First-principles data

BaHfFe$_{2}$Si$_{2}$ (space group P4mm) by r2SCAN+rVV10 => near-Fermi-level density of states (DOS, window half-width ≈ 0.2 eV) 0.670 states/eV per atom
lanthanum hexaboride (space group Pm$\bar{3}$m), +1.5% uniaxial strain along [001], other dimensions held by SCAN => near-Fermi-level density of states (DOS, window half-width ≈ 0.2 eV) 0.127 states/eV per atom, E$_{strained}$ − E$_{unstrained}$ 3.338 meV per atom, uniaxial tensile stress (negative in compression) 7.153 GPa
ZrCrN$_{2}$ (space group P$\bar{3}$m1), on the lattice of ZrMoN2 by DFT (r2SCAN) => near-Fermi-level density of states (DOS, window half-width ≈ 0.2 eV) 0.309 states/eV per atom, average electron speed at the Fermi level 4.739 10⁵ m/s, spin polarization P close to the Fermi level 26.28 %, largest on-site spin moment 2.386 Bohr magnetons
Sr2ZrRuO6 (space group I4/m) by DFT (LDA) => near-Fermi-level density of states (DOS, window half-width ≈ 0.2 eV) 0.321 states/eV per atom, spin polarization P close to the Fermi level -68.24 %, largest on-site spin moment 1.367 Bohr magnetons
ZrTa$_{4}$C$_{5}$ (space group R$\bar{3}$m) by DFT (PBEsol) => near-Fermi-level density of states (DOS, window half-width ≈ 0.2 eV) 0.278 states/eV per atom
Li2MgPb (space group Fm-3m) by DFT (LDA) => near-Fermi-level density of states (DOS, window half-width ≈ 0.2 eV) 0.231 states/eV per atom, average electron speed at the Fermi level 8.801 10⁵ m/s, Hill-averaged shear modulus G$_{H}$ 23.30 GPa, modulus of elasticity (Hill average) 57.85 GPa, elastic modulus C$_{11}$ 48.13 GPa, elastic modulus C$_{12}$ 31.84 GPa
PbSnO2S (space group I4mm) by DFT (r2SCAN) => near-Fermi-level density of states (DOS, window half-width ≈ 0.2 eV) 0.312 states/eV per atom
BiAlCu6 (space group Pmm2) by DFT (PBE) => near-Fermi-level density of states (DOS, window half-width ≈ 0.2 eV) 0.299 states/eV per atom
GeSi$_{4}$C (space group P3m1) by vdW-DF-cx => near-Fermi-level density of states (DOS, window half-width ≈ 0.2 eV) 0.108 states/eV per atom
SnSTe (space group R3m) by SCAN => near-Fermi-level density of states (DOS, window half-width ≈ 0.2 eV) 0.619 states/eV per atom, average electron speed at the Fermi level 5.880 10⁵ m/s
MoAl (space group Cmmm) by DFT (r2SCAN) => near-Fermi-level density of states (DOS, window half-width ≈ 0.2 eV) 0.524 states/eV per atom, average electron speed at the Fermi level 6.651 10⁵ m/s, Hill-averaged shear modulus G$_{H}$ 89.71 GPa, modulus of elasticity (Hill average) 232.7 GPa, Poisson's ratio from the Hill-averaged bulk and shear moduli 0.297, longitudinal wave speed c$_{L}$ in a polycrystal 6.786 km/s
Sr$_{2}$TiNbO$_{6}$ (space group P4/mmm), +1.5% uniaxial strain along [100] by PW91 => near-Fermi-level density of states (DOS, window half-width ≈ 0.2 eV) 0.204 states/eV per atom
Sn$_{3}$Ge$_{2}$ (space group P4/mbm), +0.5% uniaxial strain along [110] by DFT (r2SCAN) => near-Fermi-level density of states (DOS, window half-width ≈ 0.2 eV) 0.431 states/eV per atom, E$_{strained}$ − E$_{unstrained}$ -0.031 meV per atom, uniaxial tensile stress (negative in compression) 0.035 GPa
NbMo (space group Cmm2) by DFT (LDA) => near-Fermi-level density of states (DOS, window half-width ≈ 0.2 eV) 0.610 states/eV per atom
hexagonal close-packed ruthenium metal by DFT (PBE) => near-Fermi-level density of states (DOS, window half-width ≈ 0.2 eV) 0.839 states/eV per atom, average electron speed at the Fermi level 6.305 10⁵ m/s
HfNbPtSe$_{6}$ (space group P3m1) by AM05 => near-Fermi-level density of states (DOS, window half-width ≈ 0.2 eV) 0.346 states/eV per atom
HgGa (space group Aem2), on the lattice of InGa by DFT (PBE) (remark: doubtful) => near-Fermi-level density of states (DOS, window half-width ≈ 0.2 eV) 0.414 states/eV per atom
W2IrCo5 (space group Amm2), on the lattice of Ta2IrCo5 by DFT (PBEsol) => near-Fermi-level density of states (DOS, window half-width ≈ 0.2 eV) 0.737 states/eV per atom, spin polarization P close to the Fermi level -2.20 %, largest on-site spin moment 0.615 Bohr magnetons
Ti$_{3}$C$_{2}$ MXene (space group P6$_{3}$/mmc) by AM05 => near-Fermi-level density of states (DOS, window half-width ≈ 0.2 eV) 0.359 states/eV per atom
Mn$_{5}$FeSn$_{2}$ (space group Amm2) by r2SCAN+rVV10 => near-Fermi-level density of states (DOS, window half-width ≈ 0.2 eV) 0.552 states/eV per atom, spin polarization P close to the Fermi level -30.99 %, largest on-site spin moment 3.745 Bohr magnetons
TiMo (space group R$\bar{3}$m) by DFT (PBE) => near-Fermi-level density of states (DOS, window half-width ≈ 0.2 eV) 1.244 states/eV per atom
NbMo$_{2}$S$_{3}$Se$_{3}$ (space group P3m1), +2.25% biaxial strain in the (0001) plane, other dimensions held by PBE+rVV10L => near-Fermi-level density of states (DOS, window half-width ≈ 0.2 eV) 0.302 states/eV per atom
SnSbF (space group P$\bar{6}$m2), at 4 GPa by PBE+D3(BJ) => near-Fermi-level density of states (DOS, window half-width ≈ 0.2 eV) 0.439 states/eV per atom, average electron speed at the Fermi level 7.395 10⁵ m/s
AlTiBi2O6 (space group P4/mmm) by DFT (PBEsol) => near-Fermi-level density of states (DOS, window half-width ≈ 0.2 eV) 0.278 states/eV per atom